Computed values

[GGA-PBE] CsPbClI₂ (space group Pmmm), at a pressure of 3 GPa: calculated VBM–CBM gap = 2.19 eV
[PET-OMAD-S (machine-learned potential)] CsGeI₂Br (space group Pmmm), (001) plane strained biaxially by -1% (remark: without LO-TO splitting): highest optical phonon frequency at Γ = 138 cm-1
[PET-MAD-S 1.6 (machine-learned potential)] AgCuAl2 (space group P-6m2), -1.5% biaxial strain in the (0001) plane, other dimensions held (remark: without LO-TO splitting): highest optical phonon frequency at Γ = 300 cm-1
[LDA+U] HfSnO4 (space group Pnc2) (remark: doubtful): directional harmonic mean hole mass ⟨1/mh*⟩⁻¹ = 2.263 mₑ